| Compound | Symmetry | Case | Method | Remark | Result |
|---|---|---|---|---|---|
| β-ZrF4(100) + 1 ZrF4 unit | - | reaction Zr(CH3COO)* + 3 F* → ZrF3(CH3COO)(g) at the added Zr atom (originally bonded to 6 F), 1.54 nm² cell | RPBE//r2SCAN+rVV10 | not checked against measurements | desorption energy of the etch product -0.17 eV |
| otherwise H-covered diamond(001)-2×1 | - | reaction H(g) + NH2* → NH* + H2(g) (abstraction by a radical) at a surface C atom, a neighbouring C bears H, 1.01 nm² cell | RPBE//r2SCAN+rVV10 | not checked against measurements | adsorption energy before reaction (negative if bound) 0.07 eV; reaction energy (from the separated reactants to the separated products) -0.46 eV; reaction energy (from the separated reactants to the adsorbed products, before desorption) -0.46 eV; desorption energy of the gaseous product -0.01 eV |
| GaN in the flat-layer P6_3/mmc-type hexagonal structure (planarity imposed), with Mg on 4.17% and Ta on 2.08% of cation sites | - | stress-free, one quasi-random Ga45Mg2TaN48 cell | LDA | not checked against measurements | lattice constant a 3.294 Å; lattice constant c 4.653 Å |
| gaseous TeCl(NiPr2) | - | name: chloro(diisopropylamido)tellurium | ωB97X-D3(BJ) | - | Hirshfeld charge on the Te atom 0.24 e; Hirshfeld charge on the Cl atom -0.21 e; Hirshfeld charge on the diisopropylamido ligand -0.03 e |
| beta-Si3N4 | - | complex formed by a substitutional Al impurity at the Si site and H at an interstitial site (Al(Si)–H(i)), net spin 0 μB at charge 0 and 1 μB at charge -1, in a metastable form at charge 0 | HISS | one charge is never the lowest (negative U) | mass-weighted displacement ΔQ between the charge states (0/-1) 1.91 amu^½ Å; largest displacement of an atom between the charge states (0/-1) 1.13 Å |
| (101) surface of α-cristobalite SiO2 with 4.9 F/nm² | - | ligand transfer F* + B(CH3)3 → CH3* + BF(CH3)2, which hands CH3 to a top Si atom (originally bonded to 3 O and 1 F), 1.63 nm² cell | ωB97M-V//r2SCAN+rVV10 | r2SCAN+rVV10 missed its lab check on barriers | activation barrier (from the adsorbed state) 1.84 eV; transition-state energy (relative to the separated reactants) 1.51 eV; reverse barrier (from the adsorbed products) 2.13 eV; overall barrier (largest rise from any state to a later one, desorption included) 1.84 eV |
| bare Al(111) | - | N atom (bonded to 2 C and Hf, and to Al of the surface) of intact adsorbed HfCp(NMe2)3, coverage 0.91 per nm² | r2SCAN+rVV10 | - | shortest bond length N-C 1.48 Å; longest bond length N-C 1.49 Å; bond length N-Hf 2.28 Å; bond length N-Al (to the surface) 2.06 Å; height above the adsorbate-free surface's top heavy atom 2.9 Å |
| SiH4* + I* → SiH3* + HI* at the Si-terminated (10-12) facet of NbSi2 with 5.2 I per nm² already preadsorbed | - | 1.53 nm² cell | r2SCAN+rVV10//rev-vdW-DF2 | not checked against measurements; the layer rearranges into a higher form than its reference, and a lower one may exist; an adsorbed state may be short-lived | reaction energy (each species adsorbed separately) 0.62 eV |
| single Co adatom on 1 ML pseudomorphic Ru/Rh(111) | - | - | GGA-PBEsol | the same calculation in r2SCAN+rVV10 missed its lab check on metal adatoms; the added element's arrangement is assumed | adsorption energy from the free atom (negative if bound) -4.991 eV |
| O vacancy near the monoclinic-ZrO2(001)/amorphous-SiO2 interface | - | 5.9 Å into the monoclinic ZrO2 from interface 2, at a site bonded to 3 Zr | r²SCAN | one site in one model; the same calculation in HSE06 missed its lab check | effective correlation energy U (charge +1) 0.44 eV; effective correlation energy U (charge 0) 0.78 eV; effective correlation energy U (charge -1) 0.14 eV |
| reaction SiH(CH3)3* → SiH(CH3)2* + CH3* on Ir(111) precovered with 2.5 Me-amd per nm² | - | 1.61 nm² cell, Me-amd: N,N'-dimethylacetamidinate | rev-vdW-DF2 | this method missed its lab check on clean surfaces' barriers; the clean surface's value is doubtful; the clean surface's cell may differ in width | energy of the transition state less that on the clean surface, both relative to the gas 0.80 eV |
| Mg3CdTe4 | P-43m | substitutional Ru impurity at the Cd site (RuCd), an ordered alloy | r2SCAN+rVV10 | the spin is unsure | local moment on the Ru atom (charge -1, in its PAW sphere) 2.26 μB |
| MgO | Fm-3m | complex formed by a substitutional F impurity at the O site and a substitutional Sc impurity at the Mg site (FO–ScMg), charge 0, spin 1, about Cs symmetry, nucleus: Mg with 5 O at 2.03 to 2.14 Å, 2.93 Å from the atom with the most spin, mean of 2 alike | PBEsol on HSE06 geometries | the ground state is unsure; not a gapped ground state in this method | quadrupole coupling eQVzz/h of ²⁵Mg -2.07 MHz; net spin on the atom (in its Voronoi cell) 0.150 electrons |
| amorphous indium-gallium oxide (2:1 In:Ga) | - | O atom (neighbours Ga at 1.86 Å (which has 4 O), Ga at 2.08 Å (4 O), In at 2.13 Å (5 O), In at 2.47 Å (6 O); 2.46 Å from the defect) at an O vacancy (charge 0; the missing O was bonded to 1 In and 2 Ga; nearest metals In at 1.8 Å, Ga at 1.8 Å, Ga at 2.7 Å, Ga at 3.0 Å and In at 3.6 Å), 1 eV broadening, energy scale calibrated to ZnO's measured peak | r2SCAN with a full core hole | such values missed their lab check; a learned potential made the glass; the structure isn't a minimum in HSE06; it may ionize in a larger cell | onset of the O K-edge absorption (where the cross-section reaches 0.25 Mb) 531.57 eV; centroid of the O K-edge absorption (over 528 to 548 eV) 538.41 eV; peak energy of the O K-edge absorption (1st of 3 peaks) 533.5 eV; peak energy of the O K-edge absorption (2nd of 3 peaks) 535.8 eV; peak energy of the O K-edge absorption (3rd of 3 peaks) 538.3 eV |
| Cl loss from adsorbed Al(CH3)2Cl to give Al(CH3)2* and Cl* on the Al/Ni termination of NiAl(110) in the presence of preadsorbed Ni (22.4 atoms nm⁻²) | - | 0.94 nm² cell | RPBE//rev-vdW-DF2 | an adsorbed state may be short-lived; the surface itself rearranges; the layer rearranges into a lower form than its reference; the layer rearranges into a higher form than its reference, and a lower one may exist | reverse activation barrier from the separately adsorbed products 0.56 eV |
| the reaction Cu(acac)* + H* → Cu* + Hacac* on Al/Cu-terminated η2-CuAl(001) (axes b < c < a) | - | Hacac: acetylacetone (enol), acac: acetylacetonate | r2SCAN+rVV10//rev-vdW-DF2 | this method puts whole depositions too far uphill | reaction energy (each species adsorbed separately) 0.43 eV |
| Ru | P6_3/mmc | ordered alloy with Zn substituting for 1 of 16 Ru atoms, neutral Ru15Zn cell of symmetry P-6m2, in tension along [0001], other stresses relaxed | GGA-PBEsol | not checked against measurements; earlier instabilities weren't tested; the pure host has one before its peak | ideal tensile strength (first peak of the true stress) 34.2 GPa; engineering tensile strain at the peak stress 13.8 %; change in the ideal tensile strength from the pure host's -28.3 % |
| amorphous indium-gallium oxide (1:5 In:Ga) | - | O atom (neighbours Ga at 1.88 Å (which has 4 O), Ga at 1.89 Å (5 O), Ga at 1.91 Å (5 O)), defect-free, quenched sample 5, 1 eV broadening, energy scale calibrated to ZnO's measured peak | r2SCAN with a full core hole | such values missed their lab check; a learned potential made the glass | onset of the O K-edge absorption (where the cross-section reaches 0.25 Mb) 532.95 eV; centroid of the O K-edge absorption (over 528 to 548 eV) 539.01 eV; peak energy of the O K-edge absorption (the only peak) 534.7 eV |
| atomic N adsorbed on chlorinated α-Al2O3(0001), with 5.1 terminal Cl and 5.1 bridging OH per nm² | - | coverage 0.73 per nm² | r2SCAN+rVV10 | not checked against measurements; at best metastable, as a reacted form is lower in r2SCAN+rVV10 | adsorption energy (negative if bound) -0.08 eV; adsorption energy (against half a free N2 molecule) 4.72 eV |
| defect complex of N_O and H near the interface of amorphous HfO2 on amorphous In2O3 | - | 5.5 Å into the amorphous In2O3 from interface 1 | HISS | one site in one model; a metastable level in HSE06; the passivant doesn't stay bonded at the defect; its depth differs with its charge; the same calculation in HSE06 missed its lab check | transition level above valence band of amorphous In2O3 (+1/0) 1.86 eV |
| isolated Co atom dissolved in a-SiOₓ of composition x = 1.75 | - | charge -1, Fermi level at mid-gap, mean over cells' lowest sites | HSE06 on r2SCAN geometries | not checked against measurements; the glass is a bond-switching model; this method may prefer other sites | solution energy (against a free Co atom) 0.84 eV |
| amorphous indium-zinc oxide (1:5 In:Zn) | - | O atom (neighbours Zn at 1.97 Å (which has 4 O), Zn at 2.05 Å (4 O), Zn at 2.07 Å (4 O), In at 2.18 Å (3 O); 2.74 Å from the defect) at an O vacancy with one H 2.7 Å away (charge 0; as H on metal; the missing O was bonded to 1 In and 2 Zn; the metals nearest to the vacant site are In at 1.7 Å, Zn at 2.2 Å, Zn at 2.5 Å, Zn at 2.6 Å and Zn at 3.1 Å) | LAK on r2SCAN geometries | not checked against measurements; a learned potential made the glass; this form is never the stable one in HSE06 | isotropic ¹⁷O hyperfine coupling -34.3 MHz; principal ¹⁷O hyperfine value (smallest in size) -21.3 MHz; principal ¹⁷O hyperfine value (middle in size) -21.4 MHz; principal ¹⁷O hyperfine value (largest in size) -60.3 MHz |
| zinc blende GaAs | F-43m | substitutional W impurity at the Ga site (WGa), charge 0, spin 1/2, about D2d symmetry, nucleus: Ga with 4 As at 2.45 to 2.47 Å, 4.02 Å from the atom with the most spin, mean of 4 alike | r2SCAN on HSE06 geometries | the ground state is unsure | net spin on the atom (in its Voronoi cell) 0.025 electrons |
| CoCp(CO)2 adsorbed on Si-terminated CoSi2(111) precovered with 3.4 (Cp) per nm² | - | 1.49 nm² cell | rev-vdW-DF2 | the search may have missed a lower arrangement of the layer | net Bader charge on the adsorbate -0.03 e; work function change on adsorption -0.01 eV; highest harmonic wavenumber of the adsorbate 3161 cm-1 |